| Crystal | Case | Theory | Remark | Result |
|---|---|---|---|---|
| reaction C6H6* → cyclo[CCHCHCHCHCH]* + H* on Si-terminated C54-TiSi2(111) precovered with 18.4 Si per nm² | lateral cell area: 1.36 nm² | harmonic transition-state theory on RPBE//rev-vdW-DF2 | the surface itself rearranges; the layer rearranges into a lower form than its reference; an adsorbed state may be short-lived; the layer is metastable; only an estimate, as no saddle converged | log10 kb (s⁻¹ per site, unit coverages) at 300 °C -0.7 |
| SiO* dissociation to O* and Si* on the Al-terminated Al3Ti(110) surface | - | harmonic transition-state theory on RPBE//rev-vdW-DF2 | no saddle, as the path falls straight to the products | log10 kb (s⁻¹ per site, unit coverages) at 300 °C 4.7; log10 of the reactive sticking coefficient at 300 °C 0.0 |